In3 Sb3 Sc10 [P-62m, hexagonal], Ti substitutional on Sc (Ti_Sc) (next to 3 In, 3 Sb and 2 Sc), on 1 of 20 sublattice sites / r²SCAN / N(E) within ~0.4 eV of E_F: 0.696 states/eV per atom / spin polarization near E_F: 3.79 % / total magnetic moment per cell: 3.847 μB / maximum local spin moment: 1.271 μB